Simulation summary

r2SCAN + spin-orbit coupling + Boltzmann transport with a constant mean free path predicts that orthorhombic BaIn2 (space group Imma) (r2SCAN-relaxed structure, a < b < c) (remark: the same calculation in r2SCAN missed its lab check) has an ordinary weak-field Hall coefficient at 295 K (negative if electron-like) (field along a) of 8.21 ×10⁻¹⁰ m³/C, an ordinary weak-field Hall coefficient at 295 K (negative if electron-like) (field along b) of 16.4 ×10⁻¹⁰ m³/C, an ordinary weak-field Hall coefficient at 295 K (negative if electron-like) (field along c) of 3.98 ×10⁻¹⁰ m³/C and an ordinary weak-field Hall coefficient at 295 K (negative if electron-like) (averaged over directions) of 9.54 ×10⁻¹⁰ m³/C.
HSE06 on r2SCAN+rVV10 geometries predicts that a free-standing (001) slab of polar orthorhombic (Pca21) HfO2 with 6 cation layers (polar axis ∥ c, biaxial strain ε = +1.5%, uncapped, P+ and P− faces as in the as-cut film) (remark: not checked against measurements; the film left that phase as it relaxed, and what it became depends on the search) has an excess energy per surface area (mean of both faces, relative to the equally strained crystal) of 1.399 J/m², an energy relative to the bulk monoclinic (P21/c) phase without strain of 485.2 meV per cation and a vacuum level at the polarization's positive face minus that at its negative face of 0.00 eV.
r2SCAN meta-GGA gives InGaZnO4 (R3m) with [Zr_Ga] = 4.9×10²⁰ cm⁻³ (4% of all Ga sites) (crystalline, Ga and Zn in distinct layers, ordered neutral dopants, lattice constants fixed at pristine r2SCAN values, SOC neglected) (remark: not checked against measurements) a mean energy of the Zr d level in the conduction band (above the valence band edge) of 4.80 eV, a bottom of the Zr d level in the conduction band (above the valence band edge) of 4.63 eV, a top of the Zr d level in the conduction band (above the valence band edge) of 5.04 eV, a filling of the Zr d level in the conduction band of 0.0 % and a share on Zr of the Zr d level in the conduction band of 49 %.
r2SCAN on HSE06 geometries gives C on Al's site in wurtzite AlN (space group P63mc) (charge -2, spin 1/2, about Cs symmetry, nucleus: Al with 4 N at 1.89 to 1.98 Å and 1 C at 2.13 Å, 2.13 Å from the atom with the most spin, mean of 2 alike) (remark: this charge is never the stable one) a quadrupole coupling eQVzz/h of ²⁷Al of -2.54 MHz and a net spin on the atom (in its Voronoi cell) of 0.011 electrons.
transition-state theory on optB88-vdW//r2SCAN+rVV10 predicts that the reaction CHO2* + H2O → HCOOH + OH* at a full inhibitor layer of HCOOH (bound by HCOOH + OH* → CHO2* + H2O; 4.1 per nm²) on amorphous SiO2 with 4.1 OH per nm² (1.45 nm² cell, gas at 10 Pa) (remark: r2SCAN+rVV10 missed its lab check on layers' densities and losses; one patch of a glass that a learned potential made; the reference surface relaxed to a lower form; the slab has a lower form) has a Arrhenius activation energy of the reaction from the adsorbed state (250 °C) of 0.38 eV, a log10 of the rate constant of the reaction from the adsorbed state in s⁻¹ (250 °C) of 6.7, a log10 of the reverse rate constant in s⁻¹ (250 °C) of 5.8, a Arrhenius activation energy of desorption of the gaseous product (250 °C) of 0.45 eV, a log10 of the rate constant of desorption of the gaseous product in s⁻¹ (250 °C) of 11.8 and a log10 of the reaction probability per collision (250 °C) of -3.7.
r2SCAN+rVV10 gives the etch step *NH + HCl(g) → Cl (on 1 Ga) + *NH-H (HCl splitting its H-Cl bond) on GaN(10-10) surface with one NH2 on every surface Ga atom and one H on every surface N atom (A_cell = 0.99 nm²) (remark: not checked against measurements; a barrierless path may exist; a higher saddle may lie on the way; the saddle covers only a later part of the step) an activation barrier (from the start of the path) of 0.38 eV, a transition-state energy (relative to the separated reactants) of 1.07 eV and an overall barrier (largest rise from any state to a later one) of 1.07 eV.
PBEsol + Landauer transport gives interstitial O at the asymmetric 40.5° grain boundary (5 -14 3)/(-5 -13 6) (Σ23) in bcc Mo (site ranked 73 of 86 from the most stable by a learned potential, 0.66 solute atoms per nm²) (remark: the same calculation in r2SCAN missed its lab check on pure metals' clean boundaries; it moved off that site as it relaxed) a specific resistance added to the clean boundary's of 0.073 fΩ m², a specific resistance of 0.965 fΩ m², a mean electron reflection probability (incident from the (5 -14 3) grain) of 55.0 %, a mean electron reflection probability (incident from the (-5 -13 6) grain) of 54.5 % and a Landauer conductance per area of 0.5679 ×10¹⁵ S/m².
rev-vdW-DF2//r2SCAN+rVV10 gives the reaction HBr(g) → Br(surface) + 1/2 H2(g) on clean Cu(111) surface after uptake of 4.6 Br atoms/nm² (0.66 nm² slab cell) (remark: r2SCAN+rVV10 missed its lab check) a mean reaction energy (from zero up to this coverage) of -1.40 eV.
LAK on r2SCAN geometries gives an O atom (bonded to 2 In, 1 Ga and 1 Zn; 2.49 Å from the defect) at an O vacancy holding two H (charge +2; as one H on metal and a hydroxyl; the missing O was bonded to 2 In, 1 Ga and 1 Zn; nearest metals Ga at 2.0 Å, In at 2.2 Å, Zn at 2.5 Å, In at 2.5 Å and Zn at 3.2 Å) in amorphous-phase InGaZnO4 (remark: such values missed their lab check; a learned potential made the glass) a quadrupole coupling C_Q of ¹⁷O of -0.85 MHz.
r2SCAN ΔSCF on r2SCAN+rVV10 geometries predicts that a C atom (in C2H2; bonded to H and C, and to Si of the surface; one of 2 alike) of reacted C2H2 (inserted into a surface Si-Si bond) on Si(100)-(2×1), with one H on each dimer atom (coverage 0.85 per nm²) (remark: not checked against measurements; other products may be lower) has an initial-state part of the C 1s shift (relative to C bonded to H and C in gaseous C2H2) of 0.40 eV.
PBEsol on rescaled r2SCAN geometries (VASP) gives B_Ga at the (110) APB in cubic gallium(III) antimonide (GaSb) (space group F-43m) (charge state 0) (remark: not checked against measurements) a segregation energy (on the site nearest the fault plane, negative if bound) of -0.194 eV.
HSE06 ΔSCF on r2SCAN+rVV10 geometries gives a C atom (bonded to 3 H and C; 2.2 Å above the adsorbate-free surface's top heavy atom) of intact adsorbed iPrOH on hydroxylated anatase TiO2(001), with 4.7 terminal OH per nm² (coverage 0.78 per nm²) (remark: not checked against measurements; the real surface's full reconstruction is left out) a core-level C 1s binding-energy shift (relative to C bonded to 3 H and C in gaseous iPrOH) of -0.23 eV.
rev-vdW-DF2//r2SCAN+rVV10 gives CF3C2H4SH adsorbed on amorphous Al2O3 with 7.2 OH per nm² (1.11 nm² cell) (remark: not checked against measurements; one patch of a glass that a learned potential made; the slab has a lower form) a molecular adsorption energy (negative if bound) of -0.85 eV.
r2SCAN meta-GGA predicts that orthorhombic Na2Tl (space group C222_1) (r2SCAN-relaxed structure, a < c < b) (remark: its Fermi surface is small, so slight doping could change this greatly) has a ballistic conductance per area (across the (001) plane) of 0.0472 ×10¹⁵ S/m², a ballistic conductance per area (across the (100) plane) of 0.0496 ×10¹⁵ S/m², a ballistic conductance per area (across the (010) plane) of 0.0413 ×10¹⁵ S/m², a ballistic conductance per area (across the (110) plane) of 0.0474 ×10¹⁵ S/m², a ballistic conductance per area (across the (101) plane) of 0.0488 ×10¹⁵ S/m² and a ballistic conductance per area (across the (011) plane) of 0.0467 ×10¹⁵ S/m².
r2SCAN+rVV10 predicts that scandium-doped wurtzite GaN (33.3% of cation sites) with dopants only in alternate basal planes (unstrained single-domain Ga32Sc16N48 supercell) (remark: not checked against measurements) has an elastic constant C11 of 289 GPa, an elastic constant C12 of 131 GPa, an elastic constant C13 of 121 GPa, an elastic constant C33 of 261 GPa and an elastic constant C44 of 67 GPa.
r2SCAN+rVV10 predicts that the etch step ClF3(g) → ClF2 (near the surface, with no covalent bond to it) + F (on 1 S), where the ClF2 is held as an anion (ClF3 breaking its Cl-F bond) on monolayer MoS2 (1.40 nm² slab cell) (remark: not checked against measurements) has an adsorption energy before reaction (negative if bound) of -0.37 eV and a reaction energy (from the separated reactants to the product) of -0.41 eV.
PBE0-D3(BJ)//ωB97X-D3(BJ) predicts that the gas-phase dissociative electron attachment e⁻ + SiF2(OiPr) → SiF(OiPr) + F⁻ (remark: not checked against measurements) has a thermochemical threshold energy at 0 K of 1.29 eV.
binary-encounter-Bethe (BEB) theory on Hartree-Fock orbitals with an ωB97M-V threshold predicts that gaseous AlFCl (name: chlorofluoroaluminium) (remark: not checked against measurements) has a peak total electron-impact ionization cross section of 6.66 Å² and an electron energy at the peak of the ionization cross section of 73 eV.
r2SCAN on r2SCAN+rVV10 geometries gives an unsupported 12-cation-layer Hf0.5Zr0.5O2 (-101) slab cleaved from the monoclinic P21/c phase (Hf/Zr/Hf/Zr plane sequence, bare faces) (remark: not checked against measurements) a surface energy (mean of both faces) of 1.52 J/m2, an energy relative to the bulk monoclinic (P21/c) phase of 277.7 meV per cation and a magnitude of the difference between its faces' vacuum levels of 0.01 eV.
PBE0-D3(BJ) gives gaseous SbCl3(NCMe) (NCMe: acetonitrile) a dipole moment of 3.76 D, a HOMO energy of -8.25 eV, a calculated HOMO-LUMO gap of 6.43 eV, a zero-point energy of 130.0 kJ/mol, a standard entropy at 298 K of 463 J/(mol K) and a harmonic wavenumber of the strongest infrared band of 346 cm-1.
r2SCAN-D4//ωB97X-D3(BJ) gives the dissociative attachment process e + TaCl2Br3 → Cl + TaClBr3⁻ in the gas phase (remark: not checked against measurements) a thermochemical threshold energy at 0 K of 1.78 eV.
transition-state theory on r2SCAN+rVV10 gives butyl(dimethylamino)dimethylsilane adsorbed on bare TiN(100) (1.16 nm² cell, gas at 10 Pa) (remark: not checked against measurements; crowded by its periodic images) a log10 of the equilibrium fractional coverage by the intact molecule, ignoring reactions (250 °C) of -2.3.
r2SCAN+rVV10 predicts that a top In atom (originally bonded to 6 F) carrying 1 CH3 (the surface has 1 F fewer) on InF3(01-12) surface (1.17 nm² slab cell) has a Bader charge of the In atom of 1.91 e, a total Bader charge of the ligands of -0.32 e, an outward displacement of the In atom of 0.25 Å, a length of the In atom's shortest bond to the surface of 2.11 Å and a number of the In atom's remaining bonds to the surface of 5.
harmonic transition-state theory on r2SCAN+rVV10//rev-vdW-DF2 gives AlBr3* ⟶ AlBr2* + Br* at the Al-terminated (110) facet of γ-phase TiAl (remark: the same calculation in rev-vdW-DF2 missed its lab check on barriers; the slab's lower magnetic state isn't used) a log10 of the forward rate constant in s⁻¹ (200 °C) of 11.5, a log10 of the forward rate constant in s⁻¹ (300 °C) of 11.7, a log10 of the forward rate constant in s⁻¹ (400 °C) of 11.8, a log10 of the backward rate constant in s⁻¹ (300 °C, per site at unit coverages) of 11.8 and a log10 of the reaction probability per collision from the gas (300 °C) of 0.0.
rev-vdW-DF2 gives SiH3 adlayer on the Si-terminated Mo5Si3 (110) facet (slab cell with a surface area of 1.01 nm²) a work function (8.0 per nm²) of 4.60 eV, a mean Bader charge per adsorbate (8.0 per nm²) of -0.08 e, a work function (9.0 per nm²) of 4.49 eV and a mean Bader charge per adsorbate (9.0 per nm²) of -0.12 e.
r2SCAN meta-GGA predicts that an unsupported Ø 1.06 nm nanowire with [111] axial orientation, made of cubic metallic rhodium (Rh) (space group Fm-3m) (42-atom repeat unit) has a share of the bulk's bonds lost in the ideal cut (bonds of up to 3.23 Å) of 25 % and a share of undercoordinated atoms in the ideal cut of 71 %.
HSE06-D3(BJ)//r2SCAN+rVV10 gives the reaction SiH3Me → SiH2Me* + H* (SiH3Me = methylsilane) on Ge(100)-2×1:H, with a single H on every dimer atom (in-plane cell area 1.28 nm²) (remark: r2SCAN+rVV10 missed its lab check on barriers) an activation barrier (from the adsorbed state) of 1.93 eV and a transition-state energy (relative to the separated reactants) of 1.55 eV.
PBEsol on rescaled r2SCAN geometries predicts that the N-O interstitial pair in tetragonal copper dialuminide (CuAl2) (space group I4/mcm) (θ-phase structure, supercell of 96 sites, pair separation 4.93 Å, no shared host neighbors, N with 4 Al neighbors, O with 4 Al neighbors) (remark: not checked against measurements) has a binding energy (positive if they attract) of -0.016 eV.
r2SCAN+rVV10 gives polar Pca2₁ Hf0.5Zr0.5O2 containing Sr on 6.25% of cation sites together with compensating O-site vacancies on 3.12% of O sites (stress-free, single Hf15Zr15Sr2O62 special quasirandom structure, collective polarization reversal through the Pbcm intermediate with oxygen crossing the cation planes) (remark: this method missed its lab check; real films switch at far lower fields) an intrinsic coercive field from the path's steepest slope (forward) of 16.9 MV/cm and an intrinsic coercive field from the path's steepest slope (backward) of 17.2 MV/cm.
HSE06 on r2SCAN+rVV10 geometries gives the antipolar Pbca phase of Hf0.5Zr0.5O2 with 6.25% Ce substitution on the cation sublattice (coherent with the (001) plane of the polar phase at +2% biaxial strain, in its own most stable orientation, one SQS supercell (Hf15Zr15Ce2O64)) (remark: not checked against measurements) a highest filled level relative to the polar Pca21 film's (aligned at the anions) of -0.11 eV and a lowest empty level relative to the polar Pca21 film's (aligned at the anions) of 0.07 eV.
HSE06 on r2SCAN geometries gives an In atom (bonded to 5 O; to 6 O without the defect; 2.45 Å from the defect) at an O vacancy holding two H (charge +2; as one H on metal and a hydroxyl; the missing O was bonded to 1 In and 2 Zn; nearest metals Zn at 1.9 Å, In at 2.2 Å, Zn at 2.4 Å, In at 3.1 Å and Zn at 3.6 Å) in non-crystalline In–Ga–Zn oxide with [In]:[Ga]:[Zn] = 2:1:3 (remark: such values missed their lab check, which had only other elements; a learned potential made the glass; the sign means little, as η is near 1) a quadrupole coupling C_Q of ¹¹⁵In of 95 MHz.
r2SCAN-D4//ωB97X-D3(BJ) predicts that the gas-phase dissociative ionization e⁻ + Ir(acac)(cod) → Ir(acac) + cod⁺ + 2 e⁻ (acac: acetylacetonato, cod: 1,5-cyclooctadiene) (remark: not checked against measurements) has a thermochemical threshold energy at 0 K of 13.51 eV.